According to r²SCAN, Ba2IrPd3Sn4 (P-4m2) has a Ba 5p PDOS per atom integrated over occupied states of 6.0, an occupied Ba 5p band centre relative to EF of -13.43 eV, an Ir 5d PDOS per atom integrated over occupied states of 8.3, an occupied Ir 5d band centre relative to EF of -2.35 eV, a Pd 4d PDOS per atom integrated over occupied states of 9.4 and an occupied Pd 4d band centre relative to EF of -3.15 eV.
At the r²SCAN level, La4Zn3Sn (R-3m) shows a La 5d PDOS per atom integrated over occupied states of 2.5, an occupied La 5d band centre relative to EF of -1.61 eV, a La 4f PDOS per atom integrated over occupied states of 0.2, an occupied La 4f band centre relative to EF of -0.99 eV, a Zn 3d PDOS per atom integrated over occupied states of 9.9 and an occupied Zn 3d band centre relative to EF of -7.16 eV.
According to r2SCAN+rVV10, C11H6As2Fe3O9 (Cmc21) has an As 4s PDOS per atom integrated over occupied states of 1.5, an occupied As 4s band centre relative to the VBM of -10.45 eV, an As 4p PDOS per atom integrated over occupied states of 3.2, an occupied As 4p band centre relative to the VBM of -2.54 eV, an O 2p PDOS per atom integrated over occupied states of 4.4 and an occupied O 2p band centre relative to the VBM of -6.15 eV.
At the r2SCAN+rVV10 level, C2H8CdCl2N4S2 (Pmn21) shows a H 1s PDOS per atom integrated over occupied states of 0.5, an occupied H 1s band centre relative to the VBM of -7.97 eV, a S 3p PDOS per atom integrated over occupied states of 4.5, an occupied S 3p band centre relative to the VBM of -1.59 eV, a Cl 3p PDOS per atom integrated over occupied states of 5.7 and an occupied Cl 3p band centre relative to the VBM of -1.86 eV.
At the r²SCAN level, Pd2Te (Pnma) shows a Pd 4d PDOS per atom integrated over occupied states of 9.3, an occupied Pd 4d band centre relative to EF of -2.99 eV, a Te 5s PDOS per atom integrated over occupied states of 1.7, an occupied Te 5s band centre relative to EF of -12.55 eV, a Te 5p PDOS per atom integrated over occupied states of 4.0 and an occupied Te 5p band centre relative to EF of -4.69 eV.
At the r²SCAN level, La4CNCl2 (P2/m) shows a N 2p PDOS per atom integrated over occupied states of 3.9, an occupied N 2p band centre relative to EF of -3.17 eV, a Cl 3p PDOS per atom integrated over occupied states of 5.3 and an occupied Cl 3p band centre relative to EF of -6.59 eV.
At the r²SCAN level, BaCaHfSnO6 (F-43m) shows a Ba 5p PDOS per atom integrated over occupied states of 5.9, an occupied Ba 5p band centre relative to the VBM of -10.28 eV, a Hf 5d PDOS per atom integrated over occupied states of 1.9, an occupied Hf 5d band centre relative to the VBM of -2.95 eV, a Sn 5s PDOS per atom integrated over occupied states of 0.6 and an occupied Sn 5s band centre relative to the VBM of -6.32 eV.
At the r²SCAN level, Sc3RhGa5 (P-62m) shows a Sc 3d PDOS per atom integrated over occupied states of 1.8, an occupied Sc 3d band centre relative to EF of -1.79 eV, a Rh 4d PDOS per atom integrated over occupied states of 8.4, an occupied Rh 4d band centre relative to EF of -2.56 eV, a Ga 4s PDOS per atom integrated over occupied states of 1.0 and an occupied Ga 4s band centre relative to EF of -6.88 eV.
At the r²SCAN level, CsPb(BF4)3 (Cm) shows a B 2p PDOS per atom integrated over occupied states of 0.8, an occupied B 2p band centre relative to the VBM of -4.40 eV, a F 2p PDOS per atom integrated over occupied states of 5.5 and an occupied F 2p band centre relative to the VBM of -2.18 eV.
At the r²SCAN level, Hf2Pt3Au3 (R32) shows a Hf 5d PDOS per atom integrated over occupied states of 3.0, an occupied Hf 5d band centre relative to EF of -3.30 eV, a Pt 5d PDOS per atom integrated over occupied states of 9.0, an occupied Pt 5d band centre relative to EF of -3.60 eV, an Au 5d PDOS per atom integrated over occupied states of 9.6 and an occupied Au 5d band centre relative to EF of -5.06 eV.
According to r2SCAN+rVV10, C3H8N10O4 (P-1) has a C 2p PDOS per atom integrated over occupied states of 2.1, an occupied C 2p band centre relative to the VBM of -5.50 eV, a H 1s PDOS per atom integrated over occupied states of 0.5, an occupied H 1s band centre relative to the VBM of -6.93 eV, an O 2p PDOS per atom integrated over occupied states of 4.3 and an occupied O 2p band centre relative to the VBM of -3.60 eV.
According to r2SCAN+rVV10, Zn3TeSe2 (Cc) has a Se 4p PDOS per atom integrated over occupied states of 5.2 and an occupied Se 4p band centre relative to the VBM of -2.81 eV.
According to r²SCAN, KPtTeO6 (P312) has a Te 5p PDOS per atom integrated over occupied states of 1.3, an occupied Te 5p band centre relative to EF of -5.74 eV, an O 2p PDOS per atom integrated over occupied states of 4.9 and an occupied O 2p band centre relative to EF of -3.15 eV.
At the r²SCAN level, Li4Mg2HgTl (P-4m2) shows a Hg 5d PDOS per atom integrated over occupied states of 9.9, an occupied Hg 5d band centre relative to EF of -7.64 eV, a Tl 6s PDOS per atom integrated over occupied states of 1.7, an occupied Tl 6s band centre relative to EF of -6.75 eV, a Tl 6p PDOS per atom integrated over occupied states of 3.6 and an occupied Tl 6p band centre relative to EF of -1.74 eV.
At the r2SCAN+rVV10 level, BaSnAsO (P63mc) shows a Ba 5p PDOS per atom integrated over occupied states of 5.9, an occupied Ba 5p band centre relative to EF of -13.53 eV, a Sn 5s PDOS per atom integrated over occupied states of 1.4, an occupied Sn 5s band centre relative to EF of -7.25 eV, a Sn 5p PDOS per atom integrated over occupied states of 1.9 and an occupied Sn 5p band centre relative to EF of -4.30 eV.
At the r²SCAN level, HfZrFeIr (F-43m) shows an Ir 5d PDOS per atom integrated over occupied states of 7.9 and an occupied Ir 5d band centre relative to EF of -3.67 eV.